First-principles data

We ran r2SCAN on B on Si's site next to interstitial C in diamond cubic Si in Fd-3m (charge 0, C2v symmetry, atom: the defect's B, with 1 C and 2 Si as neighbours) and found that its ωE (stiffest axis, all other atoms clamped) is 872 1/cm, its Einstein wavenumber along the intermediate principal axis (all other atoms fixed) is 610 1/cm and its ν̃_E (softest axis, all other atoms fixed) is 396 1/cm.
When magnesium substituting for silicon in 4H-silicon carbide (4H polytype, charge -2, C3v symmetry, atom: the defect's Mg, with 4 C as neighbours) is calculated with r2SCAN, the ωE (stiffest axis, all other atoms clamped) is 411 1/cm, the Einstein wavenumber along the intermediate principal axis (all other atoms fixed) is 410 1/cm and the ν̃_E (softest axis, all other atoms fixed) is 389 1/cm.
When a defect pair of phosphorus substituting for silicon and boron substituting for silicon in alpha-quartz silicon dioxide (charge 0, C1 symmetry, atom: the defect's B, with 3 O as neighbours) is calculated with r2SCAN, the ωE (stiffest axis, all other atoms clamped) is 1115 1/cm, the Einstein wavenumber along the intermediate principal axis (all other atoms fixed) is 1087 1/cm and the ν̃_E (softest axis, all other atoms fixed) is 500 1/cm.